| crystal | symmetry | system | theory | remark | result |
|---|---|---|---|---|---|
| MgO | - | complex formed by Ga on the Mg site and Na on the Mg site, charge -1, spin 1/2, about C2v symmetry, nucleus: O with 5 Mg at 2.05 to 2.12 Å and 1 Ga at 2.19 Å, 2.19 Å from the atom with the most spin, mean of 2 alike | HSE06 hybrid DFT | this charge is never the stable one | net p spin on the atom (in its PAW sphere) 0.050 electrons |
| amorphous LaAlO3 | - | reaction La-O + H2 → La-H + H-O of one molecule with one La-O bond, at one 2.68 Å bond picked as typical, with the attacked La bonded to 6 O, and the leaving O to 1 Al and 3 La at angles of 92°, 100° and 141° to the bond | PBE0-D3(BJ) on r2SCAN+rVV10 geometries | not checked against measurements; a learned potential made the glass; other bonds change too; the search is unsure in glasses with a metal | energy of the molecule beside the bond before it reacts (relative to the free gas and the empty glass) 0.85 eV |
| SiO2 on Si0.75Ge0.25(001) strained to Si | - | Si vacancy (charge -1; spin moment 1 μB; 3.4 Å into the Si0.75Ge0.25 from the interface; nearest its centre are Si at 0.3 Å, Si at 2.1 Å and Si at 2.4 Å) in a stack | PBEsol on HSE06 geometries | atoms' shifts narrowly missed their lab check; one small model of the interface; the alloy is an ordered stand-in; atoms move off their sites; a bond of the stack has broken; the defect has rebonded away from its first site | initial-state Si 2p binding-energy shift caused by the defect (one atom 3.7 Å from the defect's centre) -0.28 eV; initial-state Ge 2p binding-energy shift caused by the defect (one atom 3.7 Å from the defect's centre) -0.20 eV; initial-state Si 2p binding-energy shift caused by the defect (one atom 3.8 Å from the defect's centre, the 3rd highest in value of 3 sorts there) -0.43 eV; initial-state Si 2p binding-energy shift caused by the defect (mean over 2 atoms 3.8 Å from the defect's centre, the 2nd highest in value of 3 sorts there) -0.27 eV; initial-state Si 2p binding-energy shift caused by the defect (one atom 3.8 Å from the defect's centre, the highest in value of 3 sorts there) -0.21 eV; initial-state O 1s binding-energy shift caused by the defect (one atom 3.8 Å from the defect's centre, the lower in value of 2 sorts there) -0.27 eV |
| otherwise H-covered Si(110) | - | reaction Br* + H* → HBr(g) (recombinative desorption) at two top atoms that face each other across a trough (Ge-Br and Ge-H), 1.25 nm² cell | r2SCAN+rVV10 | - | zero-point correction to the reaction energy (to the separated products) -0.08 eV |
| Ge(100)-(2×1), with one SH and one H on each dimer, and every SH on the same side of the row | - | band of the bend of SH bonded to Ge and Hf (the higher in wavenumber of 2 such; one mode per cell) at the reacting site after the step S-H* + HfCl4 → S-HfCl3* + HCl, 1.3 nm² cell | DFT (PBEsol) | the product may have lower forms | harmonic wavenumber 670 cm-1 |
| Mo(110)-(2×1)-O (θ = 1/2, 3-fold hollow sites) | - | surface Mo atom (bonded to 2 O and 10 Mo, and to O of the adsorbate; 1.1 Å below the adsorbate-free surface's top heavy atom) beside intact adsorbed MoOCl4, at a coverage of 0.89/nm² | RPBE ΔSCF on r2SCAN+rVV10 geometries | its lab check passed, but had no case like this; partly dissociated, with a bond stretched by over 18%; at best metastable, as a reacted form is lower | core-level Mo 3d5/2 binding energy (from the Fermi level, calibrated to one measured line) 228.38 eV; core-level Mo 3d5/2 binding-energy shift (relative to the substrate's own line) 0.49 eV |
| vapor-phase protonolysis of Al(N(CH₃)₂)3 with CH₃SH, yielding Al(N(CH₃)₂)2(CH₃S) + HN(CH₃)₂ | - | - | ωB97M-V//ωB97X-D3(BJ) | - | Eckart tunneling factor at the highest transition state (100 °C) 1; Eckart tunneling factor at the highest transition state (200 °C) 1; Eckart tunneling factor at the highest transition state (300 °C) 1; Eckart tunneling factor at the highest transition state (400 °C) 1 |
| Li+Sc co-substituted rocksalt ZnO (cation-site fractions: 8.33% Li, 8.33% Sc) | - | zero stress, one Zn₄₀Li₄Sc₄O₄₈ special quasirandom structure (SQS) | HSE06 on r2SCAN+rVV10 geometries | not checked against measurements | highest filled level relative to the wurtzite phase's (aligned at the anions) -0.09 eV; lowest empty level relative to the wurtzite phase's (aligned at the anions) 0.40 eV |
| HfO2 | Pca21 | Ta on Hf's site next to interstitial H, charge -3, C1 symmetry, local vibrational mode: the 3rd highest of 3 | HSE06 at r2SCAN's lattice | its lab check passed, but had no case like this; may lie within the host's longitudinal optical band | harmonic wavenumber 806 cm-1 |
| amorphous SiO₂ bearing 1.4 free OH groups per nm² | - | ligand transfer O* + SiF4 → O-SiF3* + F*, which hands F to a top Si atom (originally bonded to 4 O), periodic surface cell, 1.45 nm² in area | transition-state theory on HSE06-D3(BJ)//r2SCAN+rVV10 | not checked against measurements; one patch of a glass that a learned potential made; the site is in a strained three-membered ring; the surface is metastable, as it has a lower form | log10 of the rate of crossing the barrier in s⁻¹ (from the gas at 1 Torr, per free site, 150 °C) -6.3; log10 of the rate of crossing the barrier in s⁻¹ (from the gas at 1 Torr, per free site, 250 °C) -4.9; log10 of the rate of crossing the barrier in s⁻¹ (from the gas at 1 Torr, per free site, 350 °C) -3.9; log10 of the rate constant of crossing the barrier in s⁻¹ (from the adsorbed state, 150 °C) 0.0; log10 of the rate constant of crossing the barrier in s⁻¹ (from the adsorbed state, 250 °C) 2.2; log10 of the rate constant of crossing the barrier in s⁻¹ (from the adsorbed state, 350 °C) 3.7 |
| perovskite SrTiO3 with 4 Nd for Sr and 4 Al for Ti in 8 formula units | - | one quasi-random cell, stress-free, space group Cc, pseudocubic axes a ≤ b ≤ c | DFT (PBEsol) | not checked against measurements | lattice constant a 3.802 Å; lattice constant b 3.826 Å; lattice constant c 3.826 Å; volume per formula unit 55.67 Å³; mean bond angle at the anions that join octahedra 165.0 degrees; largest deviation of a cell angle from 90° 0.4 degrees |
| w-AlN with 6.25% O on the anion sublattice and 2.08% compensating vacancies on the cation sublattice | - | (0001) film at 0% biaxial strain, Al47N45O3 cell, uniform polarization reversal through the layered hexagonal structure | HSE06 on r2SCAN+rVV10 geometries | - | calculated band gap (at the transition state) 5.0 eV |
| 4H-SiC | - | complex formed by Sc on the Si site and a F interstitial defect, 4H polytype, charge -1, spin 1/2, on the quasi-cubic site of Si, about C1 symmetry, nucleus: C with 4 Si at 1.87 to 1.90 Å, 2.69 Å from the atom with the most spin | HSE06 hybrid DFT | this charge is never the stable one | principal ¹³C hyperfine value (smallest in size) 24.0 MHz; principal ¹³C hyperfine value (middle in size) 24.2 MHz; principal ¹³C hyperfine value (largest in size) 51.7 MHz; core-polarization part of the isotropic ¹³C hyperfine coupling -9.64 MHz |
| inward diffusive transport of sulfur at the stepped (211)-oriented Ir surface | - | 1.4 S atoms/nm², from the lowest-energy site within 2.15 Å below the surface to the lowest-energy site at a depth of 2.15–4.3 Å | RPBE on rescaled rev-vdW-DF2 geometries | not checked against measurements; a host atom moved far off its site; the saddle leads to a state with a displaced host atom; not the effective barrier, as the route passes a lower minimum that would trap the atom | energy of the saddle point relative to the starting site (without zero-point energy) 3.05 eV |
| perovskite BaZrO₃ with 1 Y substituting for Zr and 1 H interstitial per 8 formula units | - | lowest-energy configuration found, zero stress, space group P1, pseudocubic axes a ≤ b ≤ c, single-domain response at 0 K and constant strain | DFT-LDA | the same calculation in r2SCAN+rVV10 missed its lab check; the cell is polar, so this may be a frozen ferroelectric's response | lowest principal static permittivity 37.9; middle principal static permittivity 43.4; highest principal static permittivity 53.8 |
| hydrogen-terminated GaN(000-1) surface | - | reaction NH2(g) + H* → NH3(g) (abstraction by a radical) at a surface N atom, H adatoms at 0.75 per surface atom, 1.05 nm² cell | RPBE//r2SCAN+rVV10 | not checked against measurements | adsorption energy before reaction (negative if bound) -0.17 eV; reaction energy (from the separated reactants to the separated products) -0.21 eV; reaction energy (from the separated reactants to the adsorbed products, before desorption) -0.34 eV; desorption energy of the gaseous product 0.13 eV |
| Al(CH3CH(CH2)CH3)2I adsorbed on Al/Cu-terminated η2-CuAl(001) (axes b < c < a) | - | - | optB88-vdW//rev-vdW-DF2 | the same calculation in rev-vdW-DF2 missed its lab check on binding energies | harmonic free energy of adsorption at 10 Pa (200 °C) -0.60 eV; harmonic free energy of adsorption at 10 Pa (300 °C) -0.30 eV; harmonic free energy of adsorption at 10 Pa (400 °C) 0.00 eV |
| gaseous VF4 | - | name: vanadium tetrafluoride | binary-encounter-Bethe (BEB) theory on G0W0 levels//ωB97X-D3(BJ) | not checked against measurements; a structure keeps a stray imaginary mode | total electron-impact ionization cross section at 100 eV 7.78 Å²; total electron-impact ionization cross section at 200 eV 7.32 Å²; total electron-impact ionization cross section at 500 eV 4.95 Å²; total electron-impact ionization cross section at 1000 eV 3.18 Å² |
| (0001)-oriented β-Si₃N₄ covered by OH and NH species at respective areal densities of 6.0 and 6.0 per nm² | - | etch step (*N)2(*NH)SiF + HCl(g) → (*N)2SiClF···*NH2 (HCl adding across the Si-N back bond (to *NH)), simulation box with 1.50 nm² in-plane area | r2SCAN+rVV10 | not checked against measurements; the surface is metastable, as it has a lower form | adsorption energy before reaction (negative if bound) -0.38 eV |
| Zn transport along the coincidence interface of Rh(111) with SiO₂(0001) (α-quartz, O-terminated) | - | domain-matched at 13:4 surface unit cells, 13.9° twist, SiO₂ carrying strains of -1.5% and -1.5% | RPBE | the same calculation in r2SCAN missed its lab check; an idealized interface | segregation energy from its most stable site in bulk Rh (negative if bound) -0.94 eV |
| amorphous InZnO_x (In/Zn = 5/1) | - | Zn atom (bonded to 4 O; 2.36 Å from the defect) (the higher in coupling of 2 such) at an O vacancy holding two H (charge +2; as one H on metal and a hydroxyl; the missing O was bonded to 3 In; nearest metals In at 2.0 Å, In at 2.1 Å, In at 2.3 Å, Zn at 3.4 Å and In at 3.6 Å) | HSE06 on r2SCAN geometries | such values missed their lab check; a learned potential made the glass | quadrupole coupling C_Q of ⁶⁷Zn 17.5 MHz |
| aqueous cleavage of the Ti-N bond of Ti(OOH)(OH)2-NHTi(OH)3 (a cluster model of titanium nitride in peroxide) by HCl | - | 3 more waters included explicitly, 1 mol dm⁻³ etchant with its components already associated, metal first takes up the new ligand | ωB97M-V/SMD//B3LYP-D4 | this method missed its lab check; the change with temperature is unreliable; rough, as its top isn't a saddle; the metal has fewer neighbors than in many solids, so may react far more easily than its film; the metal may hold too few waters; ωB97M-V's barriers on metals are below measured ones; forms with a further bridge, which can be much lower, were left out | Gibbs energy barrier at 80 °C (largest rise from the reactants or any minimum reached first) 60.4 kJ/mol; log10 of the Eyring rate per bond in s⁻¹ (80 °C, 1 mol/L of preassociated etchant) 3.9 |
| thermal ALD of Rh on Rh(111) from [RhCl(CO)2]2, then chd | - | doses: 10 Pa for 2 s then 100 Pa for 10 s, with 5 s purges, chd: 1,3-cyclohexadiene | a mean-field microkinetic model on r2SCAN+rVV10//rev-vdW-DF2 (worse than guessing on published processes) | this model missed its lab check; the model has no sink for the precursor's carbon, so any that stays limits growth; the slab's lower magnetic state isn't used; no growth of Rh; that may be false, as this functional puts deposition too far uphill | net Rh growth per cycle (100 °C) 0.0088 atoms/nm² |
| amorphous InZnO_x (In/Zn = 1/2) | - | O atom (neighbours Zn at 2.00 Å (which has 4 O), Zn at 2.07 Å (5 O), In at 2.11 Å (5 O), In at 2.17 Å (6 O)), pristine, quenched model 4, 1 eV broadening, energies calibrated against the measured ZnO peak | LAK with a full core hole on r2SCAN geometries | not checked against measurements; a learned potential made the glass | peak cross-section of the O K-edge absorption (1st of 3 peaks) 0.85 Mb; peak cross-section of the O K-edge absorption (2nd of 3 peaks) 0.79 Mb; peak cross-section of the O K-edge absorption (3rd of 3 peaks) 0.81 Mb |